First-principles data

We ran PBE0 on CsLuO2 in P6_3/mmc and found that its band gap by PBE0 is 4.75 eV.

We ran PBE0 on ZnSnV2O8 in C2/m and found that its band gap by PBE0 is 5.12 eV.